Simulation summary

rev-vdW-DF2 run on Ca2Pd2Ag (Immm) (remark: doubtful: it includes the strain energy of another functional's geometry) finished: energy of formation = -0.6 eV per atom
DFT (LDA) run on GaTiSi (Cmcm, #63) finished: energy of formation = -0.6 eV per atom
DFT-r2SCAN run on Al3B2Sb5 (Imm2) finished: energy of formation = 0.1 eV per atom
optB88-vdW run on Ga2Pd3 (I4/mmm, #139) (remark: doubtful: it includes the strain energy of another functional's geometry) finished: energy of formation = -0.5 eV per atom
PET-OMat-S (machine-learned potential) run on Co2AgAl3 (P4/mmm) finished: energy of formation = -0.4 eV per atom
DFT-HSE06 run on ScCuSnS3 (P21/m) finished: energy of formation = -1.1 eV per atom
DFT-PBEsol run on Mg2SiSeS3 (P1, #1) finished: energy of formation = -1.0 eV per atom
DFT-PBEsol run on BaGa2As2 (R-3m) finished: energy of formation = -0.6 eV per atom
MS0 run on Co2WTa3 (Fmm2, #42) finished: energy of formation = -0.2 eV per atom
DFT-HSE06 run on Mo2TiSi6 (C222, #21) (remark: doubtful: it includes the strain energy of another functional's geometry) finished: energy of formation = -0.5 eV per atom
DFT (LDA) run on Al2Ga2Ba2Se5S3 (P1, #1) (remark: doubtful: it includes the strain energy of another functional's geometry) finished: energy of formation = -1.3 eV per atom
DFT-PBEsol run on Hf3ZrGe4 (Cm) finished: energy of formation = -0.8 eV per atom
DFT-r2SCAN run on InGaPAs (Pmm2) finished: energy of formation = -0.4 eV per atom
r²SCAN+rVV10 run on Pd5Os (Cmmm, #65) finished: energy of formation = 0.2 eV per atom
DFT-PBEsol run on Ba2LaS3 (P-3m1) finished: energy of formation = -2.2 eV per atom
DFT-r2SCAN run on Al3GaN4 (Amm2) finished: energy of formation = -1.3 eV per atom
MACE-MPA-0 (machine-learned potential) run on Hf3ZrCN3 (P4/mmm) finished: energy of formation = -1.6 eV per atom
BLYP run on PbRhHfLi (F-43m, #216) finished: energy of formation = -0.4 eV per atom
r²SCAN+rVV10 run on ordered In0.2Ga0.8P (I-4, #82) finished: energy of formation = -0.5 eV per atom
DFT-PBEsol run on Nb2VZn (P4/mmm) finished: energy of formation = 0.0 eV per atom
DFT-r2SCAN run on GaNi6Ta (P-6m2, #187) finished: energy of formation = -0.3 eV per atom
PET-OMat-S (machine-learned potential) run on AgAl7 (P4/mmm) finished: energy of formation = 0.0 eV per atom
DFT-r2SCAN run on Al3P2As (P6_3mc, #186) finished: energy of formation = -0.7 eV per atom
vdW-DF2 run on CdScLaHg (F-43m, #216) (remark: doubtful: it includes the strain energy of another functional's geometry) finished: energy of formation = -0.4 eV per atom
SevenNet-0 (machine-learned potential) run on Cu2YMg2 (I4/mmm, #139) finished: energy of formation = -0.2 eV per atom
DFT-r2SCAN run on Hf2Ca3O7 (I4/mmm, #139) finished: energy of formation = -3.4 eV per atom
PET-MAD-S 1.6 (machine-learned potential) run on HgZn2CdTe4 (Pm) finished: energy of formation = -0.5 eV per atom
DFT-HSE06 run on ZnHgCd2Te4 (Cm, #8) finished: energy of formation = -0.5 eV per atom
DFT-HSE06 run on Mo5Ta2Ti (I4/mmm, #139) (remark: doubtful: it includes the strain energy of another functional's geometry) finished: energy of formation = -0.1 eV per atom
DFT (LDA) run on GeAs2Te4 (R-3m) finished: energy of formation = 0.0 eV per atom
DFT-HSE06 run on AlCo3V2 (P4/mmm, #123) finished: energy of formation = -0.4 eV per atom
WC run on Zn3HgS2Te2 (P3m1, #156) finished: energy of formation = -0.4 eV per atom